Calculated properties

| Compound | Symmetry | Functional | Remark | ΔH_f [eV per atom] |
|---|---|---|---|---|
| MgPtPdGe | F-43m, No. 216 | r2SCAN+rVV10 | doubtful: it includes the strain energy of another functional's geometry | -0.57 |
| ZrTa2WC4 | C2/m, No. 12 | BEEF-vdW | - | -0.51 |
| Ti3VCo4 | P4/mmm, No. 123 | SevenNet-0 (machine-learned potential) | - | -0.35 |
| YScPd2 | Fm-3m, No. 225 | SevenNet-l3i5 (machine-learned potential) | - | -0.87 |